Q: What does r2SCAN+rVV10 give for K4Hf2O2F10 (Pnnm, no. 58)?
A: The magnetic moment is 0.00 μB/atom.

Task: estimate the r2SCAN+rVV10 result for Cd2AsI (P3m1, no. 156).
Answer: magnetic moment 0.00 μB/atom

Task: estimate the r²SCAN result for Ir2Sc2Ba3O12 (Pn-3m, no. 224).
Answer: magnetic moment 0.00 μB/atom

Q: What does r2SCANh give for Nb4NaK3O8F8 (P21/m, no. 11)?
A: The magnetic moment is 0.00 μB/atom.

Q: What does r2SCAN+rVV10 give for CdCs2GeTe4 (I-42m, no. 121)?
A: The magnetic moment is 0.00 μB/atom.

Task: estimate the r²SCAN result for Fe2VGe (Fm-3m).
Answer: magnetic moment 0.00 μB/atom

Task: estimate the r²SCAN result for W2TaC2 (R-3m, no. 166).
Answer: magnetic moment 0.00 μB/atom

Q: What does r2SCAN+rVV10 give for chalcopyrite silver aluminium selenide (I-42d, no. 122)?
A: The magnetic moment is 0.00 μB/atom.

Q: What does r2SCAN+rVV10 give for OsRe3NbHf3 (P4mm, no. 99)?
A: The magnetic moment is 0.00 μB/atom.

Q: What does r²SCAN give for MnCu2 (I4/mmm)?
A: The magnetic moment is 1.32 μB/atom.

Q: What does r2SCANh give for Zn2P2S (I-4m2, no. 119)?
A: The magnetic moment is 0.00 μB/atom.

Q: What does HSE give for GeSiB2As4O13 (P1, no. 1)?
A: The magnetic moment is 0.00 μB/atom.

Task: estimate the r2SCAN+rVV10 result for In3Ir5S12 (Cc).
Answer: magnetic moment 0.00 μB/atom

Q: What does r2SCAN+rVV10 give for Bi2Cs3Sb5 (P41, no. 76)?
A: The magnetic moment is 0.00 μB/atom.

Q: What does GGA-PBEsol give for Ti2MgN3 (C2/m, no. 12)?
A: The magnetic moment is 0.00 μB/atom.

Q: What does r2SCAN+rVV10 give for AgRbSe2 (P4/mbm, no. 127)?
A: The magnetic moment is 0.00 μB/atom.